First-principles data

In2CO (Fd-3m) was studied in GGA-PBE, where its heat of formation equals 0.1 eV/atom.

Within r²SCAN, FePdB2 (No. 26) (remark: doubtful: it includes the strain energy of another functional's geometry) is found to have a heat of formation of 0.0 eV/atom.